one F atom on free-standing monolayer 1H-MoS2 with two S vacancies, one in each face and as close as they can be (at the transition state for passing through) was studied in r²SCAN+rVV10 (remark: bonds of the sheet break open), where its computed gap between the filled and empty levels at Γ (in a periodic sheet of 79 atoms) equals 0.70 eV.